{"compound": "Ba1 Bi2 Hf1", "space_group": "R-3m", "method": "r2SCAN+rVV10", "density of states at the Fermi level with spin-orbit coupling [per eV per atom]": 0.23}
{"compound": "Au1 P2 Sn3", "space_group": "I4/mmm", "method": "r2SCAN", "density of states at the Fermi level with spin-orbit coupling [per eV per atom]": 0.40}
{"compound": "BaMgPtZn2", "space_group": "Imm2", "method": "r2SCAN", "density of states at the Fermi level with spin-orbit coupling [per eV per atom]": 0.48}
{"compound": "Ni2 Te1 Y2", "space_group": "P-6m2", "method": "r2SCAN", "density of states at the Fermi level with spin-orbit coupling [per eV per atom]": 0.87}
{"compound": "Cd1 Ir1 La1", "space_group": "Cmcm", "method": "r2SCAN", "density of states at the Fermi level with spin-orbit coupling [per eV per atom]": 0.49}
{"compound": "Ge1 Pt1 Y1", "space_group": "Pnma", "method": "r2SCAN", "density of states at the Fermi level with spin-orbit coupling [per eV per atom]": 0.39}
{"compound": "Co1 Ga4 Ir1 Y2", "space_group": "Amm2", "method": "r2SCAN", "density of states at the Fermi level with spin-orbit coupling [per eV per atom]": 0.67}
{"compound": "Hf2ZnN", "space_group": "P63/mmc", "method": "r2SCAN", "density of states at the Fermi level with spin-orbit coupling [per eV per atom]": 0.37, "spin-orbit-corrected cohesive energy E_coh [eV atom⁻¹]": 5.62}
{"compound": "Au1 Fr2 O2", "space_group": "I4/mmm", "method": "r2SCAN+rVV10", "density of states at the Fermi level with spin-orbit coupling [per eV per atom]": 0.44}
{"compound": "Sc2SbTe", "space_group": "P4/mmm", "method": "r2SCAN+rVV10", "density of states at the Fermi level with spin-orbit coupling [per eV per atom]": 0.47}
{"compound": "Bi1 Ga1 Ge2", "space_group": "I-42d", "method": "r2SCAN+rVV10", "density of states at the Fermi level with spin-orbit coupling [per eV per atom]": 0.09}
{"compound": "Sr2ScPt7P3", "space_group": "I-4m2", "method": "r2SCAN", "density of states at the Fermi level with spin-orbit coupling [per eV per atom]": 0.32}
{"compound": "Ir4 Y3 Zr1", "space_group": "P4/mmm", "method": "r2SCAN", "density of states at the Fermi level with spin-orbit coupling [per eV per atom]": 0.43, "spin-orbit-corrected cohesive energy E_coh [eV atom⁻¹]": 6.29}
{"compound": "Au2 Mg1 Pd6", "space_group": "P42/mnm", "method": "r2SCAN", "density of states at the Fermi level with spin-orbit coupling [per eV per atom]": 0.77}
{"compound": "Al1 Co2 Sn3 Y2", "space_group": "Cm", "method": "r2SCAN", "density of states at the Fermi level with spin-orbit coupling [per eV per atom]": 0.29}
{"compound": "Cr3 Mn1 Ta2", "space_group": "R-3m", "method": "r2SCAN", "density of states at the Fermi level with spin-orbit coupling [per eV per atom]": 0.83, "spin-orbit-corrected cohesive energy E_coh [eV atom⁻¹]": 4.75}
{"compound": "Ag1 As2 Au1 Mg2", "space_group": "Pm", "method": "r2SCAN", "density of states at the Fermi level with spin-orbit coupling [per eV per atom]": 0.05}
{"compound": "B2 Ni1 Pt3", "space_group": "C2/m", "method": "r2SCAN", "density of states at the Fermi level with spin-orbit coupling [per eV per atom]": 0.30, "spin-orbit-corrected cohesive energy E_coh [eV atom⁻¹]": 5.66}
{"compound": "Tb5 Tl3", "space_group": "I4/mcm", "method": "r2SCAN", "density of states at the Fermi level with spin-orbit coupling [per eV per atom]": 0.62}
{"compound": "C1 Co2 Sn2 Y2", "space_group": "C2/m", "method": "r2SCAN", "density of states at the Fermi level with spin-orbit coupling [per eV per atom]": 0.53}
{"compound": "Al1 Li1 Nb1 Os1", "space_group": "F-43m", "method": "r2SCAN", "density of states at the Fermi level with spin-orbit coupling [per eV per atom]": 0.68, "spin-orbit-corrected cohesive energy E_coh [eV atom⁻¹]": 5.24}
{"compound": "As3 Au1 Ca2 Cu4", "space_group": "P-4m2", "method": "r2SCAN", "density of states at the Fermi level with spin-orbit coupling [per eV per atom]": 0.32}
{"compound": "Hf3 Mg1 Pd12", "space_group": "P4/mmm", "method": "r2SCAN", "density of states at the Fermi level with spin-orbit coupling [per eV per atom]": 0.30}
{"compound": "Au2 Hf1 Pd3", "space_group": "Cmmm", "method": "r2SCAN", "density of states at the Fermi level with spin-orbit coupling [per eV per atom]": 0.32}
{"compound": "Hf2ZrIr", "space_group": "Cmcm", "method": "r2SCAN", "density of states at the Fermi level with spin-orbit coupling [per eV per atom]": 1.22, "spin-orbit-corrected cohesive energy E_coh [eV atom⁻¹]": 6.55}
{"compound": "Fe5 Pd6 Pt1", "space_group": "Immm", "method": "r2SCAN", "density of states at the Fermi level with spin-orbit coupling [per eV per atom]": 0.58}
{"compound": "Fe1 Mn1 Ta1 Zr1", "space_group": "F-43m", "method": "r2SCAN", "density of states at the Fermi level with spin-orbit coupling [per eV per atom]": 0.35, "spin-orbit-corrected cohesive energy E_coh [eV atom⁻¹]": 5.23}
{"compound": "Al3 Hf1 Ti3", "space_group": "P63/m", "method": "r2SCAN", "density of states at the Fermi level with spin-orbit coupling [per eV per atom]": 0.48, "spin-orbit-corrected cohesive energy E_coh [eV atom⁻¹]": 4.76}
{"compound": "Au1 Pt1 Sc2", "space_group": "P4/mmm", "method": "r2SCAN", "density of states at the Fermi level with spin-orbit coupling [per eV per atom]": 0.55}
{"compound": "Hf1 Ir2 Ti1", "space_group": "Cmcm", "method": "r2SCAN", "density of states at the Fermi level with spin-orbit coupling [per eV per atom]": 0.59, "spin-orbit-corrected cohesive energy E_coh [eV atom⁻¹]": 6.79}
{"compound": "Cr2 V6 W1", "space_group": "P-1", "method": "r2SCAN", "density of states at the Fermi level with spin-orbit coupling [per eV per atom]": 1.01, "spin-orbit-corrected cohesive energy E_coh [eV atom⁻¹]": 4.69}
{"compound": "B2 Ru5 Ti1 W2", "space_group": "P4/mbm", "method": "r2SCAN", "density of states at the Fermi level with spin-orbit coupling [per eV per atom]": 0.32, "spin-orbit-corrected cohesive energy E_coh [eV atom⁻¹]": 6.63}